First-principles data

At the r2SCAN meta-GGA level, titanium incorporated on the vanadium sublattice (Ti_V) in AuSbV2O7 [C2] (x_Ti = 16.7%) shows a net magnetic moment of the simulation cell (spin only) of 1 μ_B and a maximum spin magnetic moment on a single atom of 0.208 μ_B.
At the DFT-LDA level, nickel incorporated on the zinc sublattice (Ni_Zn) in MgZnO2 [R3m] (1/7 substitution) shows a net magnetic moment of the simulation cell (spin only) of 2.019 μ_B and a maximum spin magnetic moment on a single atom of 1.497 μ_B.
At the DFT (PBE) level, indium incorporated on the silicon sublattice (In_Si) in 3C-SiC [F-43m] (1/27 substitution) (remark: doubtful: the moment doesn't fit the electron count, so bands are partly filled on this k-mesh) shows a net magnetic moment of the simulation cell (spin only) of 0.778 μ_B and a maximum spin magnetic moment on a single atom of 0.063 μ_B.
At the LDA+U level, Cu substituting for Zn (site 1 of 2) in ZnO [P63mc] (6.25% Cu) shows a net magnetic moment of the simulation cell (spin only) of 1 μ_B and a maximum spin magnetic moment on a single atom of 0.533 μ_B.
According to r²SCAN+rVV10, a neutral Cl vacancy in HfNCl [Pmmn] (24-atom cell) has a net magnetic moment of the simulation cell (spin only) of 1 μ_B and a maximum spin magnetic moment on a single atom of 0.164 μ_B.
According to mBJ, Au substituting for Al in delafossite CuAlO2 [R-3m] (1 in 7) has a net magnetic moment of the simulation cell (spin only) of 2 μ_B and a maximum spin magnetic moment on a single atom of 0.773 μ_B.
At the RPBE level, neutral copper in an interstitial position (Cu_i) in Li6ZnCl8 [Fm-3m] (30-atom simulation cell) (remark: doubtful) shows a net magnetic moment of the simulation cell (spin only) of 0.111 μ_B and a maximum spin magnetic moment on a single atom of 0.044 μ_B.
According to PBE+D3(BJ), a neutral selenium-on-iodine antisite defect (Se_I) (site 3 of 4) in Sb4SSe3I4 [Pm] (24-atom simulation cell) has a net magnetic moment of the simulation cell (spin only) of 0.974 μ_B and a maximum spin magnetic moment on a single atom of 0.173 μ_B.
At the HSE06 hybrid DFT level, fluorine incorporated on the oxygen sublattice (F_O) in rutile (TiO2) (1/16 substitution) (remark: doubtful) shows a net magnetic moment of the simulation cell (spin only) of 0.000 μ_B and a maximum spin magnetic moment on a single atom of 0.000 μ_B.
At the PBEsol+D3 level, arsenic incorporated on the sulfur sublattice (As_S) in niningerite (MgS) (x_As = 3.7%) shows a net magnetic moment of the simulation cell (spin only) of 1 μ_B and a maximum spin magnetic moment on a single atom of 0.214 μ_B.
According to r2SCAN meta-GGA, Te substituting for As in K2Be2AsP [P-6m2] (1 in 4) (remark: doubtful: the moment doesn't fit the electron count, so bands are partly filled on this k-mesh) has a net magnetic moment of the simulation cell (spin only) of 0.555 μ_B and a maximum spin magnetic moment on a single atom of 0.042 μ_B.
According to DFT-LDA, neutral interstitial arsenic (As_i) in In4Sb3As [P-43m] (32-atom simulation cell) (remark: doubtful) has a net magnetic moment of the simulation cell (spin only) of 0.239 μ_B and a maximum spin magnetic moment on a single atom of 0.067 μ_B.
According to mBJ, indium incorporated on the hafnium sublattice (In_Hf) in HfZrO4 [Pban] (1/4 substitution) has a net magnetic moment of the simulation cell (spin only) of 1 μ_B and a maximum spin magnetic moment on a single atom of 0.094 μ_B.
According to WC, a neutral germanium vacancy (V_Ge) (site 1 of 2) in HfSnGe2Si2N8 [P1] (28-atom simulation cell) has a net magnetic moment of the simulation cell (spin only) of 2 μ_B and a maximum spin magnetic moment on a single atom of 0.389 μ_B.
According to r2SCAN meta-GGA, nitrogen incorporated on the oxygen sublattice (N_O) (site 4 of 6) in SbTiNbO6 [P-1] (x_N = 8.33%) has a net magnetic moment of the simulation cell (spin only) of 1 μ_B.
According to DFT (PBE), a neutral Al vacancy in InAlP2 [P3m1] (36-atom cell) (remark: doubtful) has a net magnetic moment of the simulation cell (spin only) of 0.491 μ_B and a maximum spin magnetic moment on a single atom of 0.082 μ_B.
According to DFT (PBE), Sb substituting for Se (site 2 of 4) in MoWSe4 [P-3m1] (1 in 24) (remark: doubtful) has a net magnetic moment of the simulation cell (spin only) of 0.000 μ_B and a maximum spin magnetic moment on a single atom of 0.000 μ_B.
At the PBE+D4 level, a neutral bismuth vacancy (V_Bi) in K2Hg2BiSb [P-6m2] (24-atom simulation cell) (remark: doubtful: the moment doesn't fit the electron count, so bands are partly filled on this k-mesh) shows a net magnetic moment of the simulation cell (spin only) of 0.778 μ_B and a maximum spin magnetic moment on a single atom of 0.141 μ_B.
At the WC level, boron incorporated on the carbon sublattice (B_C) (site 1 of 6) in SnSi5C6 [P3m1] (1/18 substitution) (remark: doubtful) shows a net magnetic moment of the simulation cell (spin only) of 0.203 μ_B and a maximum spin magnetic moment on a single atom of 0.046 μ_B.
At the DFT-LDA level, a neutral calcium vacancy (V_Ca) in SrCaGe [Pnma] (24-atom simulation cell) (remark: doubtful) shows a net magnetic moment of the simulation cell (spin only) of 0.339 μ_B and a maximum spin magnetic moment on a single atom of 0.030 μ_B.
According to RPBE, Cu substituting for Cd in zinc-blende CdSe [F-43m] (1 in 16) (remark: doubtful) has a net magnetic moment of the simulation cell (spin only) of 0.977 μ_B.
According to DFT-LDA, a neutral selenium-on-lead antisite defect (Se_Pb) (next to 5 S and 1 Se) in Pb3S2Se [P-1] (36-atom simulation cell) (remark: doubtful) has a net magnetic moment of the simulation cell (spin only) of 0.000 μ_B and a maximum spin magnetic moment on a single atom of 0.000 μ_B.
According to PBE+D4, phosphorus incorporated on the sulfur sublattice (P_S) (next to 3 Sb) in a sheet of Bi2Sb2S3Te3 (1/6 substitution) (remark: doubtful: the moment doesn't fit the electron count, so bands are partly filled on this k-mesh) has a net magnetic moment of the simulation cell (spin only) of 0.778 μ_B and a maximum spin magnetic moment on a single atom of 0.190 μ_B.
According to DFT (PBEsol), a neutral niobium-on-cobalt antisite defect (Nb_Co) in TaNbCo4 [F-43m] (24-atom simulation cell) (remark: doubtful) has a net magnetic moment of the simulation cell (spin only) of 0.003 μ_B and a maximum spin magnetic moment on a single atom of 0.001 μ_B.